DFT results

1. Mo on the Al site at the Σ11 (113)[1$\bar{1}$0] symmetric tilt grain boundary in L1_2 Al$_3$Sc, solute on the Al site 2.6 Å away from the interface plane, boundary area of 1.11 nm² per solute atom: r²SCAN (remark: not checked against measurements) energy of the segregated solute minus that of the solute on a substitutional site in bulk Al$_3$Sc 0.12 eV